Simulation summary

When wz-AlN with Y on 8.33% of all cation sites, added plane by plane to adjacent (0001) layers (Al$_{44}$Y$_4$N$_{48}$ supercell, cell shape and volume relaxed to zero stress) is calculated with GGA-PBEsol (remark: the same calculation in r2SCAN+rVV10 missed its lab check), the electromechanical coupling coefficient k_t² is 8.6 %.
When wz-AlN with a cation-site Cr concentration of 25% (stress-free, Al$_{36}$Cr$_{12}$N$_{48}$ SQS supercell, one configuration) is calculated with HSE (remark: the same calculation in r2SCAN+rVV10 missed its lab check), the electromechanical coupling coefficient k_t² is 16.3 %.
We ran r²SCAN+rVV10 on wz-ZnO with a cation-site Cd concentration of 25% ((0001) film, -2% epitaxial strain, one Zn$_{36}$Cd$_{12}$O$_{48}$ SQS supercell) (remark: not checked against measurements) and found that its electromechanical coupling coefficient k_t² is 6.6 %.
We ran HSE on wurtzite AlN with In on 16.7% of the cation sites and Y on 16.7% of the cation sites (stress-free, one quasi-random Al32In8Y8N48 cell) (remark: the same calculation in r2SCAN+rVV10 missed its lab check) and found that its electromechanical coupling coefficient k_t² is 8.9 %.
When wurtzite AlN with La on 8.33% of the cation sites, with the dopants filling adjacent basal planes in turn (stress-free, Al44La4N48 cell) is calculated with r²SCAN (remark: the same calculation in r2SCAN+rVV10 missed its lab check), the electromechanical coupling coefficient k_t² is 7.0 %.
When wz-AlN with a cation-site B concentration of 6.25% (stress-free, Al$_{45}$B$_3$N$_{48}$ SQS supercell, one configuration) is calculated with DFT-LDA (remark: the same calculation in r2SCAN+rVV10 missed its lab check), the electromechanical coupling coefficient k_t² is 7.1 %.
When wurtzite-type GaN with zinc substituted on 8.33% and silicon on 8.33% of the cation sites (stress-free, Ga$_{40}$Zn$_4$Si$_4$N$_{48}$ SQS supercell, one configuration) is calculated with HSE (remark: not checked against measurements), the electromechanical coupling coefficient k_t² is 1.3 %.
When wurtzite AlN with Zn on 16.7% of the cation sites and Ta on 8.33% of the cation sites (stress-free, one quasi-random Al36Zn8Ta4N48 cell) is calculated with GGA-PBEsol (remark: the same calculation in r2SCAN+rVV10 missed its lab check), the electromechanical coupling coefficient k_t² is 8.0 %.
We ran DFT-LDA on wurtzite-type GaN with zinc substituted on 12.5% and zirconium on 12.5% of the cation sites (stress-free, Ga$_{36}$Zn$_6$Zr$_6$N$_{48}$ SQS supercell, one configuration) (remark: not checked against measurements) and found that its electromechanical coupling coefficient k_t² is 8.6 %.
We ran r²SCAN+rVV10 on wurtzite AlN with Y on 25% of the cation sites, with the dopants confined to every second basal plane (stress-free, Al36Y12N48 cell) (remark: this method missed its lab check) and found that its electromechanical coupling coefficient k_t² is 7.4 %.
We ran DFT-LDA on wurtzite GaN with B on 8.33% of the cation sites ((0001) film at -3% biaxial strain, one quasi-random Ga44B4N48 cell) (remark: not checked against measurements; functionals disagree widely) and found that its electromechanical coupling coefficient k_t² is 0.2 %.
We ran GGA-PBEsol on wz-Al$_{0.83}$Sc$_{0.17}$N with a cation-site Gd concentration of 16.7% (stress-free, Al$_{32}$Sc$_8$Gd$_8$N$_{48}$ SQS supercell, one configuration) (remark: the same calculation in r2SCAN+rVV10 missed its lab check) and found that its electromechanical coupling coefficient k_t² is 15.8 %.
We ran DFT-LDA on wurtzite-type AlN with zinc substituted on 12.5% and titanium on 12.5% of the cation sites (stress-free, Al$_{36}$Zn$_6$Ti$_6$N$_{48}$ SQS supercell, one configuration) (remark: the same calculation in r2SCAN+rVV10 missed its lab check) and found that its electromechanical coupling coefficient k_t² is 10.6 %.
When wurtzite-type GaN with magnesium substituted on 8.33% and titanium on 8.33% of the cation sites ((0001) film, 0% epitaxial strain, one Ga$_{40}$Mg$_4$Ti$_4$N$_{48}$ SQS supercell) is calculated with r²SCAN (remark: not checked against measurements), the electromechanical coupling coefficient k_t² is 2.3 %.
We ran DFT-LDA on wurtzite AlN with Lu on 41.7% of the cation sites (stress-free, one quasi-random Al28Lu20N48 cell) (remark: the same calculation in r2SCAN+rVV10 missed its lab check) and found that its electromechanical coupling coefficient k_t² is 22.3 %.
We ran r²SCAN+rVV10 on wurtzite-type GaN with strontium substituted on 12.5% and tin on 12.5% of the cation sites (stress-free, Ga$_{36}$Sr$_6$Sn$_6$N$_{48}$ SQS supercell, one configuration) (remark: not checked against measurements; the gap is narrow, which makes responses unsure) and found that its electromechanical coupling coefficient k_t² is 1.9 %.